When Ca2HgF6 (Immm) is calculated with GLLB-SC, the reciprocal of the direction-averaged inverse hole effective mass is 2.421 m₀.